Computed values

With Boltzmann equation in r²SCAN+rVV10, we obtain for CdSiBi2 [I-42d] a share of the lattice thermal conductivity that is tunnelling between modes at 300 K by the Boltzmann equation in r2SCAN of 6.58 % and a mean width of the phonons, as a share of their frequency, at 300 K by the Boltzmann equation in r2SCAN of 2.89 %.
With Boltzmann equation in r²SCAN, we obtain for AgInSnS₄ [Imma] a share of the lattice thermal conductivity that is tunnelling between modes at 300 K by the Boltzmann equation in r2SCAN of 9.33 %, a ratio of the best direction's lattice thermal conductivity to the worst's at 300 K by the Boltzmann equation in r2SCAN of 1.26, a lattice thermal conductivity in its worst direction at 300 K by the Boltzmann equation in r2SCAN of 1.94 W/(m K), a mean width of the phonons, as a share of their frequency, at 300 K by the Boltzmann equation in r2SCAN of 3.05 %, a mean lattice thermal conductivity at 300 K by the Boltzmann equation in r2SCAN of 2.23 W/(m K) and a mean lattice thermal conductivity in r2SCAN at 300 K in grains of 20 nm of 0.986 W/(m K).
With Boltzmann equation in r²SCAN, we obtain for Sm2InTe [Cmcm] a share of the lattice thermal conductivity that is tunnelling between modes at 300 K by the Boltzmann equation in r2SCAN of 2.38 % and a mean width of the phonons, as a share of their frequency, at 300 K by the Boltzmann equation in r2SCAN of 0.88 %.
Calculations on CuPt-ordered InGaP₂ [R3m] with Boltzmann equation in r²SCAN yield a share of the lattice thermal conductivity that is tunnelling between modes at 300 K by the Boltzmann equation in r2SCAN of 0.19 %, a ratio of the best direction's lattice thermal conductivity to the worst's at 300 K by the Boltzmann equation in r2SCAN of 1.08, a lattice thermal conductivity in its worst direction at 300 K by the Boltzmann equation in r2SCAN of 42.27 W/(m K), a mean width of the phonons, as a share of their frequency, at 300 K by the Boltzmann equation in r2SCAN of 0.49 % and a mean lattice thermal conductivity in r2SCAN at 300 K of 44.5 W/(m K).
With Boltzmann equation in r²SCAN, we obtain for Sr₂YTaO₆ [P2₁/c] a share of the lattice thermal conductivity that is tunnelling between modes at 300 K by the Boltzmann equation in r2SCAN of 15.86 %, a ratio of the best direction's lattice thermal conductivity to the worst's at 300 K by the Boltzmann equation in r2SCAN of 1.11, a lattice thermal conductivity in its worst direction at 300 K by the Boltzmann equation in r2SCAN of 3.01 W/(m K), a mean width of the phonons, as a share of their frequency, at 300 K by the Boltzmann equation in r2SCAN of 3.10 % and a mean lattice thermal conductivity in r2SCAN at 300 K of 3.12 W/(m K).
With Boltzmann equation in r²SCAN, we obtain for NaAsTeO₆ [P-31c] a share of the lattice thermal conductivity that is tunnelling between modes at 300 K by the Boltzmann equation in r2SCAN of 1.94 %, a ratio of the best direction's lattice thermal conductivity to the worst's at 300 K by the Boltzmann equation in r2SCAN of 12.46, a lattice thermal conductivity in its worst direction at 300 K by the Boltzmann equation in r2SCAN of 1.52 W/(m K), a mean width of the phonons, as a share of their frequency, in r2SCAN at 300 K of 1.4 % and a mean lattice thermal conductivity in r2SCAN at 300 K of 13.1 W/(m K).
With Boltzmann equation in r²SCAN, we obtain for CuHgInTe₃ [Cm] a share of the lattice thermal conductivity that is tunnelling between modes at 300 K by the Boltzmann equation in r2SCAN of 3.82 % and a mean width of the phonons, as a share of their frequency, at 300 K by the Boltzmann equation in r2SCAN of 3.48 %.
With Boltzmann equation in r²SCAN+rVV10, we obtain for Ag₂HgGeTe₄ [I-4] a share of the lattice thermal conductivity that is tunnelling between modes at 300 K by the Boltzmann equation in r2SCAN of 24.34 %, a ratio of the best direction's lattice thermal conductivity to the worst's at 300 K by the Boltzmann equation in r2SCAN of 1.43, a lattice thermal conductivity in its worst direction at 300 K by the Boltzmann equation in r2SCAN of 0.32 W/(m K), a mean width of the phonons, as a share of their frequency, at 300 K by the Boltzmann equation in r2SCAN of 7.26 % and a mean lattice thermal conductivity at 300 K by the Boltzmann equation in r2SCAN of 0.41 W/(m K).
With Boltzmann equation in r²SCAN, we obtain for MgZn3O4 [Cm] a share of the lattice thermal conductivity that is tunnelling between modes at 300 K by the Boltzmann equation in r2SCAN of 1.00 %, a ratio of the best direction's lattice thermal conductivity to the worst's at 300 K by the Boltzmann equation in r2SCAN of 1.21, a lattice thermal conductivity in its worst direction at 300 K by the Boltzmann equation in r2SCAN of 26.40 W/(m K), a mean width of the phonons, as a share of their frequency, at 300 K by the Boltzmann equation in r2SCAN of 0.90 %, a mean lattice thermal conductivity at 300 K by the Boltzmann equation in r2SCAN of 28.39 W/(m K) and a mean lattice thermal conductivity in r2SCAN at 300 K in grains of 20 nm of 7.1 W/(m K).
With Boltzmann equation in r²SCAN+rVV10, we obtain for Y₇Pt₂Se₂ [Imm2] a share of the lattice thermal conductivity that is tunnelling between modes at 300 K by the Boltzmann equation in r2SCAN of 10.90 % and a mean width of the phonons, as a share of their frequency, at 300 K by the Boltzmann equation in r2SCAN of 1.81 %.
Calculations on MgBe₂Se₃ [Cc] with Boltzmann equation in r²SCAN yield a share of the lattice thermal conductivity that is tunnelling between modes at 300 K by the Boltzmann equation in r2SCAN of 0.98 %, a ratio of the lattice thermal conductivity in r2SCAN at 300 K in the best direction to that in the worst of 1.06, a lattice thermal conductivity in r2SCAN at 300 K in the worst direction of 18.99 W/(m K), a mean width of the phonons, as a share of their frequency, in r2SCAN at 300 K of 0.6 % and a mean lattice thermal conductivity at 300 K by the Boltzmann equation in r2SCAN of 19.42 W/(m K).
Calculations on SrCu2O2 [I41/amd] with Boltzmann equation in r²SCAN yield a share of the lattice thermal conductivity that is tunnelling between modes at 300 K by the Boltzmann equation in r2SCAN of 13.49 %, a ratio of the best direction's lattice thermal conductivity to the worst's at 300 K by the Boltzmann equation in r2SCAN of 1.10, a lattice thermal conductivity in its worst direction at 300 K by the Boltzmann equation in r2SCAN of 2.41 W/(m K), a mean width of the phonons, as a share of their frequency, at 300 K by the Boltzmann equation in r2SCAN of 5.54 % and a mean lattice thermal conductivity in r2SCAN at 300 K of 2.49 W/(m K).